First-principles data

Task: estimate the r2SCAN+rVV10 result for niobium dioxide (101) on top of silicon(111).
Answer: shortest film–substrate distance 1.69 Å

Task: estimate the r2SCAN+rVV10 result for cobalt monosilicide (110) on top of niobium dioxide (100).
Answer: shortest film–substrate distance 1.67 Å and interface dipole potential 1.32 eV

Q: What does r2SCAN+rVV10 give for niobium arsenide (101) on top of thorium silicate (100)?
A: The shortest film–substrate distance is 2.12 Å and the interface dipole potential is 0.77 eV.

Q: What does r2SCAN+rVV10 give for titanium silicon carbide (0001) on top of KNdS2(0001)?
A: The shortest film–substrate distance is 3.48 Å and the interface dipole potential is 2.52 eV.

Task: estimate the r2SCAN+rVV10 result for P6/mmm ThIr5(10-10) on R-3m CdCN2(01-12).
Answer: shortest film–substrate distance 2.13 Å and interface dipole potential -0.17 eV

Q: What does r2SCAN+rVV10 give for technetium(0001) on top of VFeSb(110)?
A: The shortest film–substrate distance is 2.40 Å and the interface dipole potential is 0.73 eV.

Task: estimate the r2SCAN+rVV10 result for HfRu(100) on top of praseodymium nitride (100).
Answer: shortest film–substrate distance 2.11 Å and interface dipole potential 1.58 eV

Task: estimate the r2SCAN+rVV10 result for platinum diselenide (0001) on top of silver gallium telluride (101).
Answer: shortest film–substrate distance 2.83 Å and interface dipole potential 0.07 eV

Q: What does r2SCAN+rVV10 give for ZrRh3(100) on top of SrZn2P2(10-11)?
A: The shortest film–substrate distance is 2.26 Å and the interface dipole potential is 1.73 eV.

Task: estimate the r2SCAN+rVV10 result for indium bismuthide (001) on top of NaTlO2(10-14).
Answer: shortest film–substrate distance 2.77 Å and interface dipole potential 0.14 eV

Task: estimate the r2SCAN+rVV10 result for Mo3Al2C(100) on top of magnesium germanium arsenide (110).
Answer: shortest film–substrate distance 1.95 Å and interface dipole potential -0.25 eV

Task: estimate the r2SCAN+rVV10 result for Im-3m Nb(100) on I4/mmm Ba4As2O(001).
Answer: shortest film–substrate distance 2.66 Å and interface dipole potential 1.55 eV